We ran GFN1-xTB (tight binding) on SnGeSi₁₀ [P3m1, trigonal] and found that its bulk modulus is 79 GPa.

When Hf₂Ti₂C₃ [C2/m, monoclinic] is calculated with MACE-MPA-0 (machine-learned potential), the bulk modulus is 200 GPa.

We ran rVV10 on niobium tetrafluoride (NbF₄) [I4/mmm, tetragonal] and found that its bulk modulus is 49 GPa.

When Lu3Ru2Zn4 [C2/m] (on the lattice of La3Ru2Zn4) is calculated with DFT-r2SCAN, the bulk modulus is 27 GPa.